First-principles data

Hf₂ZrS₄Se₂, neutral V_Hf center (site 2 of 2) in a sheet, 36-atom simulation cell by N12-SX (remark: doubtful: a hybrid seldom loses a moment, so this one has probably kept a false state from its start) -> calculated maximum bandgap in the neighbourhood of the Fermi energy 1.234 eV, net magnetic moment of the simulation cell (spin only) 0.000 μB, largest local spin magnetic moment μ_spin 0.239 μB
monoclinic In₆N₂P₃Sb (Pm) by r²SCAN -> length of lattice vector a 5.686 angstrom, unit-cell edge length b 3.985 angstrom, cell parameter along the c axis 12.25 angstrom
orthorhombic Gd₂ZrO₅(001) (Cmcm), t_film = 5.4 Å by GGA-PBEsol -> largest local spin magnetic moment μ_spin 6.769 μB
tetragonal Cd₄FeOSe₄(100) (I4̄), t_film = 4.5 Å by GGA-PBEsol -> magnetic moment 0.41 μ_B/atom
TaWMo3 (I4mm), V substituting for W, 1 in 5 by GGA-PBEsol -> density of electronic states g(E) within roughly 0.4 eV on either side of the Fermi level 0.447 states/eV per atom
orthorhombic Al₃PAsSb (C222₁), Sn_Al center (next to 2 P and 2 Sb), site fraction 1/12 by GAM -> calculated maximum bandgap in the neighbourhood of the Fermi energy 0.859 eV, calculated HOMO-LUMO gap 0.000 eV
tetragonal Cu₂Ag₄ZnO₈ (I4/mmm) by LDA -> density of electronic states g(E) within roughly 0.4 eV on either side of the Fermi level 0.464 states/eV per atom
hexagonal VIr₃ (P6₃/mmc) by r2SCAN+SOC -> density of electronic states g(E) within roughly 0.2 eV on either side of the Fermi level 0.379 states/eV per atom
Pt4Ni3Sn (I4/mmm), (100) surface, 3.9 Å film by HSE (remark: doubtful: the cells may be in different spin or electronic states, so their differences needn't come from the stated change) -> magnetic moment 0.46 μ_B/atom
orthorhombic Pd₈InSn₂(001) (Immm), t_film = 6.1 Å by HSE -> density of electronic states g(E) within roughly 0.2 eV on either side of the Fermi level 0.396 states/eV per atom
monoclinic barium bismuth oxyborate (C2/m), neutral V_Bi center, 42-site supercell, all Δμ = 0 relative to the elemental phases by MACE-MPA-0 (machine-learned potential) -> formation energy E_f 3.95 eV
W3Mo2S7Se3 (Cm) by optB88-vdW -> calculated electronic band gap 0.93 eV
orthorhombic W₃Mo₂Ni(010) (Amm2), t_film = 9.7 Å by PET-OMat-S (machine-learned potential) -> surface energy σ 3.04 J/m^2
hexagonal titanium monosulfide (P6̄m2), W_Ti center, site fraction 1/18 by r²SCAN -> density of electronic states g(E) within roughly 0.4 eV on either side of the Fermi level 0.344 states/eV per atom
tetragonal CoNi₂(001) (I4₁/amd), t_film = 15.5 Å by GGA-PBEsol -> magnetic moment 1.04 μ_B/atom
monoclinic Mg₄Ag₂Au₄InHg (P2/m) by r²SCAN -> formation energy -0.38 eV/atom
Ca2MgO3 (P-3m1) by GGA-PBEsol -> elastic stiffness constant C13 66.64 GPa, elastic stiffness constant C33 252.1 GPa, elastic stiffness constant C44 85.61 GPa, Poisson's ratio (Hill) 0.234, speed of sound (longitudinal, polycrystalline) 8.181 km s⁻¹, speed of sound (shear waves, polycrystal) 4.818 km s⁻¹
hexagonal ordered In₀.₇₅Ga₀.₂₅Se (P6̄m2), P_Se center (site 1 of 4), site fraction 1/24 by DSH -> calculated maximum bandgap in the neighbourhood of the Fermi energy 0.630 eV, largest local spin magnetic moment μ_spin 0.222 μB
rhombohedral Ag₂Cu₃ (R3̄m) by MACE-MPA-0 (machine-learned potential) -> formation energy 0.10 eV/atom
AsSe₂, neutral V_As center in a sheet, 30-atom simulation cell by HSE (remark: doubtful: the k-mesh, or the interpolation on it, may be too coarse) -> EA 5.31 eV
triclinic ZnIn₂VO₆ (P1), neutral vanadium antisite on the In site (site 1 of 2), 30-atom simulation cell by HISS -> calculated HOMO-LUMO gap 3.028 eV, net magnetic moment of the simulation cell (spin only) 5 μB, largest local spin magnetic moment μ_spin 1.624 μB
Pb4SnS4Te (R3m), (11-20) surface, 6.3 Å film by rSCAN (remark: doubtful: it includes the strain energy of another functional's geometry) -> surface energy σ 0.45 J/m^2
orthorhombic V₁₅W (Cmmm), neutral v_V center (site 1 of 7), 32-atom simulation cell by r2SCAN+SOC -> density of electronic states g(E) within roughly 0.4 eV on either side of the Fermi level 1.489 states/eV per atom
RbNaTlBi, (11-20) film, about 11 Å thick (on the ordered crystal's own axes) by LDA -> EA 2.62 eV